amorphous Ga-Zn-O with Ga:Zn = 1:5, O vacancy (charge +1; the missing O was bonded to 1 Ga and 2 Zn; nearest metals Ga at 1.8 Å, Zn at 2.0 Å, Zn at 2.7 Å, Zn at 2.8 Å and Zn at 2.8 Å)
functional: DFT-HSE06
remark: not checked against measurements; a learned potential made the glass
energy relative to the average of the two neighboring charge states (positive if this form is never stable): 0.19 eV

amorphous InGaZnO4 quenched at 270 K/ps, O vacancy (charge +1; the missing O was bonded to 1 In, 1 Ga and 1 Zn; nearest metals Zn at 1.7 Å, Ga at 2.1 Å, In at 2.5 Å, Ga at 3.2 Å and Ga at 3.5 Å)
functional: DFT-HSE06
remark: not checked against measurements; a learned potential made the glass
energy relative to the average of the two neighboring charge states (positive if this form is never stable): 0.89 eV